DFT results

Within r2SCAN meta-GGA, Ge (Fd-3m) with Al on 1.56% of the Ge sites (6.8×10²⁰ cm⁻³) (periodic array of neutral dopants, at the undoped r2SCAN lattice) (remark: not checked against measurements) is found to have a calculated lattice-strain contribution to the doping-induced band gap change of -0.005 eV.
Within DFT (PBEsol), an Au substitutional on Sc (Au_Sc) in L12 scandium trialuminide (remark: not checked against measurements) is found to have a formation energy change ΔE_form for a -1.5% hydrostatic change in cell volume of 27 meV, a formation energy change ΔE_form for a +1.5% hydrostatic change in cell volume of -30 meV, an E_f(ε) − E_f(0) for biaxial strain ε = -2% in the (001) plane, most favorable orientation of 6 meV, an E_f(ε) − E_f(0) for biaxial strain ε = +2% in the (001) plane, most favorable orientation of -106 meV, a formation energy at -1% strain under [100] uniaxial stress relative to the unstrained crystal, energetically most favourable orientation of 2 meV and a formation energy at +1% strain under [100] uniaxial stress relative to the unstrained crystal, energetically most favourable orientation of -29 meV.
Within ωB97M-V//ωB97X-D3(BJ), gaseous Mo(allyl) (name: (allyl)molybdenum) is found to have a Mo 4d character of the orbital vacated on vertical ionization of 60 %, a C 2p character of the orbital vacated on vertical ionization of 29 %, a Mo 5s character of the orbital vacated on vertical ionization of 5 %, a H 1s character of the orbital vacated on vertical ionization of 5 % and an RMS radius of the orbital vacated by vertical ionization of 1.6 angstrom.
Within r2SCAN+rVV10, a Pca2_1 Hf0.5Zr0.5O2 (001) slab in vacuum (6 cation layers) (polar c axis, layer-by-layer Hf/Zr ordering, coverage of 2 H2O on each face with 1 H⁺ relocated from the positive to the negative face, both per 26 Å²) (remark: not checked against measurements) is found to have an effective coordination number in cation layer 1, counted from the positively polarized surface of 6.7, an effective coordination number in cation layer 2, counted from the positively polarized surface of 6.8, an effective coordination number in cation layer 3, counted from the positively polarized surface of 6.8, an effective coordination number in cation layer 4, counted from the positively polarized surface of 6.8, an effective coordination number in cation layer 5, counted from the positively polarized surface of 6.7 and an effective coordination number in cation layer 6, counted from the positively polarized surface of 6.8.